ordered Cd0.75Mg0.25S0.5Se0.5 [R3m] | DFT (PBEsol) | elastic constant C13: 38.87 GPa | elastic constant C33: 87.12 GPa | elastic constant C44: 14.06 GPa | Poisson's ratio (Hill average): 0.365 | longitudinal speed of sound in a polycrystal: 4.051 km/s | transverse speed of sound in a polycrystal: 1.869 km/s
Li4IClBr2 [I-4] | HSE06 hybrid DFT | calculated band gap: 5.62 eV
Ti5TaSb2 [P-4m2] | rev-vdW-DF2 | energy of formation: -0.27 eV per atom
MgGeN2 [I-42d] | DFT (PBEsol) | elastic Debye temperature: 616.9 K
Ag3CoAl4 [P4/mmm] | DFT (PBEsol) | lowest optical phonon at the zone centre (negative if imaginary): 51.03 cm⁻¹
ordered W0.5Mo0.5S1.5Se0.5 [P3m1], under uniaxial strain of +2.4% in the [0001] direction | GFN1-xTB (tight binding) (remark: doubtful: it relaxed to a cell whose proportions differ from the given one's by over 8%; without LO-TO splitting) | top optical phonon: 420 cm⁻¹
Ti2MoCu [Fm-3m] | HSE06 hybrid DFT (remark: doubtful: it includes the strain energy of another functional's geometry) | energy of formation: -0.05 eV per atom
Hg2MgSe2Te [Immm] | SevenNet-0 (machine-learned potential) (remark: without LO-TO splitting) | top optical phonon: 180 cm⁻¹
Hf2ZrS4Te2 [P3m1] | HSE03 | calculated band gap: 0.00 eV
SrMg2Bi2 [P-3m1] | DFT (PBEsol) | energy of formation: -0.62 eV per atom
In3GaAl2As6 [Pmm2] | DFT (PBEsol) | bulk modulus: 63 GPa
HfZr4Ag [P4/mmm] | DFT (PBEsol) | density of states within about 0.2 eV of the Fermi level: 1.065 states/eV per atom | shear modulus (Hill average): 37.93 GPa | Young's modulus (Hill average): 101.5 GPa | elastic constant C11: 158.9 GPa | elastic constant C12: 52.87 GPa | elastic constant C13: 95.66 GPa
TiSeTe [P3m1] | r2SCAN+rVV10 | density: 5.678 g/cm³ | mean distance to the nearest neighbour: 2.617 Å | lattice constant a: 3.655 Å | lattice constant c: 6.430 Å | mean distance from the Ti site to its 6 nearest neighbours: 2.659 Å [measured: TiSeTe (CdI2 type, P-3m1): density 5.79 g/cm³ (X-ray diffraction)]
CeSnO4 [P4/mmm], (001) plane strained biaxially by -4.5%, remaining dimensions unchanged | rev-vdW-DF2 (remark: without LO-TO splitting) | top optical phonon: 622 cm⁻¹
TlHgFCl2 [P21/m] | r2SCAN+rVV10 | density: 6.692 g/cm³ | mean distance to the nearest neighbour: 2.497 Å | lattice constant a: 7.831 Å | lattice constant b: 3.935 Å | lattice constant c: 8.248 Å | β of the conventional cell: 104.9 °
Mg2ZnIn2Se6 [P1] | LDA+U (remark: doubtful: it includes the strain energy of another functional's geometry) | energy of mixing from Zn3In2Se6 and Mg3In2Se6 in the R3 structure: 0.282 meV/atom
rock-salt SrO [Fm-3m], -1.6% uniaxial strain along [111] | r2SCAN+D4 | energy relative to the unstrained cell: 1.873 meV/atom | uniaxial stress, positive in tension: -2.164 GPa
NaIn2GaBr4 [P2/m] | OFR2 | mean electron mass: 0.29 electron masses
Ta2AuMg [P4/mmm] | OFR2 | calculated band gap: 0.00 eV
Pb3Zn2Se5 [R3m], under biaxial strain of +2% in the (0001) plane | r2SCAN+rVV10 | volume: 27.6 Å³ per atom
wurtzite cadmium(II) selenide, (10-10) plane strained biaxially by +2%, remaining dimensions unchanged | HSEsol | calculated smallest direct gap: 1.332 eV | energy relative to the unstrained cell: 8.267 meV/atom | mean in-plane stress, positive in tension: 2.283 GPa [measured: unstrained CdSe (hexagonal, P63mc): band gap 1.74 eV]
thallium(I) hexafluoroarsenate [R-3], under biaxial strain of -3% in the (11-20) plane | HSE06 hybrid DFT | calculated smallest direct gap: 6.148 eV
NiPdIn4 [P4/mmm] | r2SCAN+rVV10 | density of states within about 0.2 eV of the Fermi level: 0.427 states/eV per atom
ordered Sr1.5Ca0.5Li [P4/mmm] | DFT (PBEsol) | density of states within about 0.2 eV of the Fermi level: 1.054 states/eV per atom | shear modulus (Hill average): 8.30 GPa | Young's modulus (Hill average): 20.76 GPa | elastic constant C11: 24.83 GPa | elastic constant C12: 4.70 GPa | elastic constant C13: 11.63 GPa
Ag2Cu2TiTe4 [I-42m] | DFT (PBEsol) | mean electron mass: 1.06 electron masses
TiIrAg2 [P4/mmm] | DFT (PBEsol) (remark: without LO-TO splitting) | top optical phonon: 233 cm⁻¹
TaTiCo6 [P4/mmm] | HSE06 hybrid DFT | calculated band gap: 0.00 eV
ordered Cd0.25Zn0.75S0.25Te0.75 [Amm2] | OFR2 | mean electron mass: 0.13 electron masses
VNO2F6 [Cmmm], at 1 GPa | HSE06+D3(BJ) | lowest optical phonon at the zone centre (negative if imaginary): 22.07 cm⁻¹
ordered Sr0.5Ba0.5O2 [C2/m] | r2SCAN meta-GGA | volume: 15.2 Å³ per atom
CsRb2Ir3S6 [Cm], (001) plane strained biaxially by +2%, remaining dimensions unchanged | PET-MAD-S 1.6+D3(BJ) (machine-learned potential) | lowest optical phonon at the zone centre (negative if imaginary): 65.33 cm⁻¹
ZnIn2SnN4 [I-4], +4.5% shear strain between [100] and [001] | DFT (PBEsol) | lowest optical phonon at the zone centre (negative if imaginary): 123.6 cm⁻¹